Relaxed structures from a DFT study of Ga on W's site at the 1/2⟨111⟩ 71° mixed dislocation in W (Im-3m)

They can include metastable forms and reference structures, such as a clean host or a free molecule. Learned potentials proposed many of the starting structures, and made any amorphous part.

The defect in the dipole's cell (GaW608), relaxed in PBEsol with the first 426 atoms held:
609
Lattice="37.532 0 -0.4553 1.2473 31.2353 0.4388 0 0 8.1959" pbc="T T T"
W 36.922 8.81 -0.157
W 33.022 10.916 -0.154
W 36.726 13.341 -0.213
W 25.342 1.913 -0.13
W 33.29 2.059 -0.055
W 29.279 4.149 -0.1
W 21.42 4.219 -0.142
W 37.208 4.397 -0.07
W 25.363 6.362 -0.116
W 33.159 6.452 -0.11
W 17.566 6.561 -0.118
W 29.231 8.595 -0.12
W 21.526 8.669 -0.101
W 25.385 10.83 -0.106
W 17.797 11.057 -0.054
W 29.192 13.066 -0.135
W 21.614 13.177 -0.065
W 37.399 0.061 0.01
W 13.908 8.953 -0.039
W 6.756 9.249 0.12
W 10.371 11.446 0.058
W 2.994 11.273 0.212
W 26.29 24.372 0.174
W 22.369 26.709 0.159
W 22.564 31.059 0.244
W 3.523 6.744 0.343
W 26.559 28.706 0.284
W 30.724 26.583 0.443
W 30.574 30.956 0.372
W 3.838 2.419 0.469
W 34.691 28.949 0.456
W 7.907 4.784 0.565
W 35.304 20.107 0.642
W 34.958 24.601 0.555
W 20.04 2.066 0.737
W 11.978 2.424 0.666
W 35.546 11.012 0.735
W 35.432 15.554 0.689
W 31.661 17.626 0.715
W 31.445 22.164 0.694
W 27.98 1.911 0.811
W 24.043 4.155 0.781
W 31.907 4.207 0.823
W 16.131 4.413 0.751
W 27.957 6.356 0.797
W 20.171 6.474 0.792
W 35.771 6.537 0.798
W 12.288 6.76 0.789
W 24.091 8.611 0.802
W 31.803 8.641 0.783
W 16.423 8.842 0.838
W 27.934 10.818 0.79
W 20.313 10.959 0.836
W 24.13 13.098 0.822
W 31.718 13.124 0.751
W 27.919 15.289 0.785
W 24.166 17.601 0.849
W 27.91 19.725 0.782
W 35.968 2.169 0.872
W 12.826 11.303 0.92
W 20.399 15.504 0.876
W 24.369 22.143 0.865
W 9.076 9.259 1.008
W 1.271 26.945 0.972
W 5.451 11.428 1.072
W 1.678 13.475 1.123
W 1.591 18.018 1.079
W 25.101 26.576 1.12
W 21.138 28.942 1.104
W 1.912 8.925 1.174
W 25.244 30.956 1.188
W 2.36 4.516 1.311
W 6.277 6.861 1.318
W 29.261 28.708 1.277
W 33.258 31.059 1.315
W 2.561 0.18 1.399
W 6.558 2.53 1.437
W 29.542 24.377 1.395
W 33.459 26.722 1.402
W 37.383 29.07 1.386
W 37.806 20.226 1.523
W 33.908 22.313 1.539
W 37.581 24.701 1.46
W 14.682 2.297 1.61
W 10.719 4.663 1.593
W 34.229 13.221 1.635
W 37.92 15.684 1.569
W 34.142 17.763 1.59
W 30.37 19.81 1.641
W 22.698 1.971 1.667
W 30.627 1.967 1.747
W 26.66 4.128 1.707
W 18.784 4.309 1.671
W 34.549 4.293 1.742
W 22.768 6.404 1.702
W 30.556 6.389 1.712
W 14.949 6.658 1.708
W 26.66 8.584 1.707
W 18.968 8.748 1.732
W 34.368 8.715 1.682
W 30.483 10.849 1.685
W 22.843 10.88 1.731
W 26.659 13.057 1.709
W 30.436 15.331 1.663
W 26.661 17.521 1.716
W 26.745 21.979 1.705
W 11.452 9.096 1.848
W 15.3 11.17 1.795
W 19.111 13.28 1.779
W 22.894 15.396 1.759
W 22.994 19.936 1.793
W 7.911 11.514 1.931
W 23.532 24.479 1.924
W 4.376 9.074 2.019
W 4.16 13.613 1.998
W 23.842 28.814 2.048
W 19.877 31.177 2.043
W 0.517 11.131 2.072
W 27.912 26.455 2.149
W 27.909 30.916 2.146
W 0.861 6.637 2.158
W 31.981 28.82 2.245
W 35.952 31.177 2.249
W 1.129 2.289 2.257
W 5.096 4.655 2.27
W 36.144 26.841 2.329
W 9.261 2.533 2.429
W 36.43 22.428 2.415
W 32.297 24.494 2.371
W 17.369 2.176 2.541
W 9.531 6.867 2.54
W 36.726 13.341 2.519
W 32.94 15.429 2.542
W 36.627 17.897 2.471
W 32.826 19.965 2.501
W 25.342 1.913 2.602
W 29.279 4.149 2.632
W 21.42 4.219 2.59
W 13.451 4.529 2.555
W 25.363 6.362 2.616
W 33.159 6.452 2.622
W 17.566 6.561 2.614
W 29.231 8.595 2.612
W 21.526 8.669 2.631
W 36.922 8.81 2.575
W 25.385 10.83 2.626
W 33.022 10.916 2.578
W 29.192 13.066 2.597
W 25.4 15.314 2.639
W 29.167 17.53 2.582
W 29.065 21.989 2.593
W 37.399 0.061 2.742
W 33.29 2.059 2.677
W 37.208 4.397 2.662
W 13.908 8.953 2.693
W 17.797 11.057 2.678
W 21.614 13.177 2.667
W 21.683 17.723 2.705
W 25.449 19.793 2.655
W 10.371 11.446 2.79
W 2.529 29.18 2.769
W 6.756 9.249 2.852
W 2.994 11.273 2.944
W 2.88 15.809 2.904
W 26.289 24.372 2.905
W 22.369 26.709 2.891
W 26.559 28.706 3.016
W 22.564 31.059 2.976
W 3.523 6.744 3.075
W 30.574 30.956 3.104
W 3.838 2.419 3.201
W 30.724 26.583 3.175
W 34.69 28.949 3.188
W 7.907 4.784 3.297
W 34.958 24.601 3.287
W 11.978 2.424 3.398
W 35.432 15.554 3.421
W 31.661 17.626 3.447
W 35.304 20.107 3.374
W 31.445 22.164 3.426
W 27.98 1.911 3.543
W 20.04 2.066 3.469
W 24.043 4.155 3.513
W 16.131 4.413 3.483
W 27.957 6.356 3.529
W 20.171 6.474 3.524
W 35.771 6.537 3.53
W 12.288 6.76 3.521
W 24.091 8.611 3.534
W 31.803 8.641 3.515
W 27.934 10.818 3.522
W 35.546 11.012 3.467
W 31.718 13.124 3.483
W 27.919 15.289 3.517
W 27.909 19.725 3.514
W 35.968 2.169 3.604
W 31.907 4.207 3.555
W 16.423 8.842 3.57
W 20.313 10.959 3.568
W 24.13 13.098 3.554
W 20.399 15.504 3.608
W 24.166 17.601 3.581
W 24.369 22.143 3.597
W 9.076 9.259 3.741
W 12.826 11.303 3.652
W 1.271 26.945 3.704
W 5.451 11.428 3.804
W 1.591 18.018 3.811
W 21.138 28.942 3.835
W 1.912 8.925 3.906
W 1.678 13.475 3.855
W 25.101 26.576 3.852
W 25.244 30.956 3.92
W 2.36 4.516 4.043
W 6.277 6.861 4.05
W 29.261 28.708 4.009
W 33.258 31.059 4.047
W 2.561 0.18 4.131
W 29.542 24.378 4.127
W 33.459 26.722 4.134
W 37.383 29.07 4.118
W 6.558 2.53 4.169
W 37.581 24.701 4.192
W 14.682 2.297 4.342
W 10.719 4.663 4.325
W 37.92 15.684 4.301
W 34.142 17.763 4.322
W 37.806 20.226 4.255
W 33.908 22.313 4.271
W 22.698 1.971 4.399
W 26.66 4.128 4.439
W 18.784 4.309 4.403
W 22.768 6.404 4.434
W 30.556 6.389 4.444
W 14.949 6.658 4.44
W 26.66 8.584 4.439
W 34.368 8.715 4.414
W 30.483 10.849 4.417
W 26.659 13.057 4.441
W 34.229 13.221 4.367
W 30.436 15.331 4.395
W 26.661 17.521 4.448
W 30.37 19.81 4.373
W 26.745 21.979 4.436
W 30.627 1.967 4.479
W 34.549 4.293 4.474
W 18.968 8.748 4.464
W 22.843 10.88 4.463
W 15.3 11.17 4.526
W 19.111 13.28 4.511
W 22.894 15.396 4.491
W 22.995 19.936 4.525
W 11.452 9.096 4.58
W 7.911 11.514 4.663
W 4.16 13.613 4.73
W 23.532 24.479 4.656
W 4.376 9.074 4.751
W 0.517 11.131 4.804
W 23.842 28.814 4.78
W 19.877 31.177 4.775
W 0.861 6.637 4.89
W 27.912 26.455 4.881
W 27.908 30.916 4.878
W 1.129 2.289 4.989
W 5.096 4.655 5.002
W 31.981 28.82 4.977
W 35.952 31.177 4.981
W 36.43 22.428 5.147
W 32.297 24.494 5.102
W 36.144 26.841 5.061
W 9.261 2.533 5.161
W 36.627 17.897 5.203
W 32.826 19.965 5.233
W 25.342 1.913 5.334
W 17.369 2.176 5.273
W 21.42 4.219 5.322
W 13.451 4.529 5.287
W 25.363 6.362 5.348
W 17.566 6.561 5.346
W 9.53 6.866 5.272
W 29.231 8.595 5.344
W 36.922 8.81 5.307
W 33.022 10.916 5.31
W 29.192 13.066 5.329
W 36.726 13.341 5.251
W 32.94 15.429 5.274
W 29.167 17.53 5.314
W 29.065 21.989 5.325
W 33.29 2.059 5.409
W 29.279 4.149 5.364
W 37.207 4.397 5.394
W 33.159 6.452 5.354
W 21.526 8.669 5.363
W 13.908 8.953 5.425
W 25.385 10.83 5.358
W 17.797 11.057 5.41
W 21.614 13.177 5.399
W 25.4 15.314 5.371
W 21.683 17.723 5.437
W 25.449 19.793 5.387
W 37.399 0.061 5.474
W 10.371 11.446 5.522
W 2.529 29.18 5.501
W 6.756 9.249 5.584
W 2.88 15.809 5.636
W 26.29 24.372 5.637
W 22.369 26.709 5.623
W 2.994 11.273 5.676
W 26.559 28.706 5.748
W 22.564 31.059 5.708
W 3.523 6.744 5.807
W 30.574 30.956 5.836
W 3.838 2.419 5.933
W 30.724 26.583 5.907
W 34.69 28.949 5.92
W 7.907 4.784 6.029
W 34.958 24.601 6.019
W 11.978 2.424 6.13
W 35.304 20.107 6.106
W 20.04 2.066 6.201
W 24.043 4.155 6.245
W 16.131 4.413 6.215
W 31.803 8.641 6.246
W 35.546 11.012 6.199
W 31.718 13.124 6.215
W 27.919 15.289 6.249
W 35.432 15.554 6.153
W 31.661 17.626 6.179
W 27.909 19.725 6.246
W 31.445 22.164 6.158
W 27.98 1.911 6.275
W 35.968 2.169 6.336
W 31.907 4.207 6.287
W 27.957 6.356 6.261
W 20.171 6.474 6.256
W 35.771 6.537 6.262
W 12.288 6.76 6.253
W 24.091 8.611 6.266
W 16.423 8.842 6.302
W 27.934 10.818 6.254
W 20.313 10.959 6.3
W 24.13 13.098 6.286
W 20.399 15.504 6.34
W 24.166 17.601 6.313
W 24.369 22.143 6.329
W 12.826 11.303 6.384
W 1.271 26.945 6.436
W 9.076 9.26 6.472
W 5.451 11.428 6.536
W 1.591 18.018 6.543
W 1.912 8.925 6.638
W 1.678 13.475 6.587
W 25.101 26.576 6.584
W 21.138 28.942 6.567
W 29.261 28.708 6.741
W 25.244 30.956 6.652
W 2.36 4.516 6.775
W 6.277 6.861 6.782
W 33.258 31.059 6.779
W 2.561 0.18 6.863
W 6.558 2.53 6.901
W 29.542 24.377 6.859
W 37.581 24.701 6.924
W 33.459 26.722 6.866
W 37.383 29.07 6.85
W 37.92 15.684 7.033
W 37.806 20.226 6.987
W 33.908 22.313 7.003
W 22.698 1.971 7.132
W 14.682 2.297 7.074
W 18.784 4.309 7.135
W 10.719 4.663 7.057
W 34.368 8.715 7.146
W 30.483 10.849 7.149
W 34.229 13.221 7.099
W 30.436 15.331 7.127
W 34.142 17.763 7.054
W 30.37 19.81 7.105
W 30.627 1.967 7.211
W 26.66 4.128 7.171
W 34.549 4.293 7.206
W 22.768 6.404 7.166
W 30.556 6.389 7.176
W 14.949 6.658 7.172
W 26.66 8.584 7.171
W 18.968 8.748 7.196
W 22.843 10.88 7.195
W 26.659 13.057 7.173
W 19.111 13.28 7.243
W 22.894 15.396 7.223
W 26.661 17.521 7.18
W 26.745 21.979 7.169
W 11.452 9.096 7.312
W 15.3 11.17 7.259
W 22.995 19.936 7.257
W 7.911 11.514 7.395
W 23.532 24.479 7.388
W 4.376 9.074 7.483
W 0.517 11.131 7.536
W 4.16 13.613 7.462
W 23.842 28.814 7.512
W 19.877 31.177 7.507
W 0.861 6.637 7.622
W 27.912 26.455 7.613
W 27.909 30.916 7.61
W 1.129 2.289 7.721
W 5.096 4.655 7.734
W 31.981 28.82 7.709
W 35.952 31.177 7.713
W 32.297 24.494 7.835
W 36.144 26.841 7.793
W 9.261 2.532 7.893
W 36.627 17.897 7.935
W 36.43 22.428 7.879
W 17.369 2.176 8.005
W 13.451 4.529 8.019
W 9.531 6.866 8.004
W 32.94 15.429 8.006
W 29.167 17.53 8.046
W 32.826 19.965 7.965
W 25.4 15.314 8.103
W 25.449 19.793 8.119
W 29.065 21.989 8.057
W 21.683 17.723 8.169
W 2.529 29.18 8.234
W 2.88 15.809 8.368
W 6.653 13.708 0.131
W 7.911 0.323 0.568
W 15.942 0.061 0.671
W 16.619 13.394 0.892
W 16.708 17.961 0.936
W 20.521 20.069 0.919
W 9.159 13.718 0.997
W 12.926 15.845 0.956
W 9.163 18.184 1.004
W 5.34 20.392 1.029
W 12.966 20.38 0.97
W 1.453 22.524 1.032
W 16.85 22.492 0.982
W 9.186 22.654 0.993
W 20.872 24.581 1.006
W 5.266 24.85 1.003
W 13.039 24.814 0.998
W 17.035 26.929 1.043
W 9.162 27.109 1.008
W 5.193 29.272 0.968
W 13.122 29.266 1.047
W 5.385 15.908 1.051
W 10.575 0.281 1.526
W 15.421 15.736 1.838
W 19.199 17.848 1.822
W 11.654 13.64 1.864
W 7.902 15.95 1.93
W 11.693 18.14 1.894
W 15.507 20.277 1.88
W 7.885 20.422 1.927
W 19.399 22.397 1.878
W 4.019 22.598 1.931
W 11.73 22.629 1.94
W 15.65 24.768 1.926
W 7.861 24.881 1.919
W 3.915 27.032 1.892
W 11.779 27.086 1.935
W 7.84 29.328 1.905
W 4.105 18.115 1.963
W 19.688 26.825 1.963
W 15.78 29.172 1.977
W 5.246 0.281 2.342
W 13.255 0.181 2.468
W 14.136 13.515 2.74
W 17.911 15.62 2.723
W 10.418 15.928 2.805
W 14.202 18.07 2.776
W 6.632 18.174 2.848
W 18.023 20.186 2.767
W 10.434 20.406 2.819
W 21.912 22.286 2.752
W 6.599 22.644 2.831
W 14.298 22.569 2.814
W 18.253 24.675 2.83
W 2.661 24.787 2.823
W 10.455 24.88 2.83
W 6.545 27.091 2.813
W 10.478 29.323 2.842
W 6.654 13.709 2.863
W 2.798 20.323 2.868
W 14.395 27.012 2.852
W 18.452 29.063 2.904
W 7.912 0.323 3.301
W 15.942 0.061 3.404
W 16.619 13.394 3.624
W 9.16 13.717 3.729
W 12.927 15.846 3.689
W 16.706 17.961 3.668
W 9.167 18.19 3.74
W 20.521 20.068 3.652
W 12.979 20.355 3.716
W 16.842 22.49 3.718
W 9.157 22.654 3.741
W 20.872 24.581 3.738
W 5.266 24.848 3.736
W 13.054 24.838 3.745
W 9.166 27.102 3.743
W 5.193 29.272 3.7
W 5.384 15.908 3.784
W 5.339 20.393 3.763
W 1.453 22.523 3.765
W 17.034 26.93 3.777
W 13.123 29.265 3.78
W 10.576 0.281 4.258
W 11.655 13.64 4.596
W 15.421 15.735 4.569
W 19.199 17.847 4.554
W 11.689 18.14 4.621
W 15.509 20.28 4.607
W 19.397 22.397 4.608
W 11.73 22.628 4.616
W 7.863 24.885 4.646
W 3.914 27.031 4.623
W 7.841 29.327 4.635
W 7.902 15.951 4.661
W 4.104 18.116 4.695
W 7.887 20.419 4.654
W 4.017 22.598 4.662
W 15.652 24.763 4.652
W 19.687 26.825 4.694
W 11.775 27.085 4.662
W 15.781 29.174 4.708
W 5.246 0.281 5.074
W 13.256 0.18 5.201
W 14.137 13.515 5.472
W 17.91 15.62 5.455
W 10.42 15.926 5.538
W 14.206 18.064 5.512
W 18.022 20.184 5.5
W 21.912 22.286 5.485
W 6.543 27.09 5.546
W 6.654 13.709 5.596
W 6.63 18.175 5.581
W 2.798 20.323 5.6
W 10.447 20.43 5.566
W 6.591 22.645 5.567
W 14.269 22.57 5.562
W 18.253 24.677 5.563
W 2.661 24.787 5.556
W 10.47 24.855 5.577
W 14.4 27.018 5.588
W 18.452 29.063 5.637
W 10.479 29.324 5.576
W 7.912 0.322 6.033
W 15.943 0.062 6.136
W 16.62 13.393 6.356
W 12.926 15.846 6.42
W 16.708 17.961 6.4
W 20.52 20.07 6.383
W 12.987 20.339 6.439
W 16.853 22.49 6.442
W 5.194 29.272 6.432
W 9.16 13.719 6.461
W 5.385 15.908 6.516
W 9.162 18.181 6.465
W 5.341 20.392 6.493
W 1.451 22.524 6.497
W 9.139 22.654 6.462
W 20.87 24.581 6.47
W 5.267 24.85 6.467
W 13.064 24.854 6.467
W 17.034 26.929 6.507
W 9.159 27.111 6.468
W 13.122 29.265 6.511
W 10.575 0.282 6.99
W 11.655 13.639 7.328
W 15.42 15.738 7.301
W 19.2 17.847 7.286
W 15.507 20.279 7.342
W 19.395 22.397 7.342
W 7.903 15.953 7.394
W 4.104 18.115 7.427
W 11.691 18.14 7.356
W 7.887 20.421 7.389
W 4.021 22.598 7.394
Ga 11.731 22.63 7.374
W 15.65 24.765 7.387
W 7.863 24.883 7.381
W 19.689 26.826 7.427
W 3.914 27.032 7.355
W 11.777 27.084 7.397
W 15.779 29.171 7.439
W 7.842 29.325 7.369
W 5.245 0.283 7.806
W 13.256 0.179 7.933
W 14.136 13.516 8.204
W 17.909 15.62 8.187
W 14.207 18.06 8.247
W 18.022 20.184 8.232
W 21.914 22.286 8.216
W 10.42 15.928 8.271
W 6.631 18.175 8.313
W 2.8 20.324 8.332
W 10.426 20.391 8.293
W 6.588 22.644 8.302
W 14.316 22.569 8.288
W 18.252 24.677 8.295
W 2.662 24.786 8.287
W 10.445 24.897 8.303
W 14.401 27.02 8.323
W 6.544 27.09 8.279
W 10.479 29.323 8.308
W 18.451 29.062 8.368
